* Dy2GeCl2 (R-3m, rhombohedral): hybrid DFT (HSE06) (remark: with a gap too narrow to bar tunnelling) drain-induced barrier lowering of the n-type transistor 109 mV/V, subthreshold swing of the n-type transistor 78 mV per decade
* UO2F2 (R-3m, rhombohedral): hybrid DFT (HSE06) drain-induced barrier lowering of the n-type transistor 45 mV/V, mobility of electrons along the channel 0.6 cm²/(V s), rate at which polar phonons scatter the channel's electrons 99.8 per ps, subthreshold swing of the n-type transistor 73 mV per decade
* Tl2Hg3Se4 (C2/c): hybrid DFT (HSE06) drain-induced barrier lowering of the n-type transistor 62 mV/V, mobility of electrons along the channel 87.9 cm²/(V s), rate at which polar phonons scatter the channel's electrons 81.6 per ps, subthreshold swing of the n-type transistor 71 mV per decade